First-principles data

Formula & Space group & Case & Theory & Remark & Result \\
\hline
hexagonal Ti2VC & P63/mmc, hexagonal & neutral C-site vacancy, 32-atom supercell, referenced to the pure elements & OFR2 & doubtful: it includes the strain energy of another functional's geometry & formation energy 2.06 eV \\
Sr3Pt8Zn & Cm & - & r2SCAN meta-GGA & - & electronic DOS in a window of about ±0.4 eV centered on the Fermi energy 0.441 states/eV per atom \\